| Compound | Case | Functional | Remark | Adsorption energy difference from the bare surface (positive if weaker) [eV] |
|---|---|---|---|---|
| atomic N adsorbed on Co/Si-terminated CoSi(100) precovered with 15.4 Si per nm² | 1.17 nm² cell | r²SCAN+rVV10//rev-vdW-DF2 | the same calculation in rev-vdW-DF2 missed its lab check on clean surfaces; the surface itself rearranges; the energy of spin polarization is rev-vdW-DF2's; the slab's lower magnetic state isn't used | -1.40 |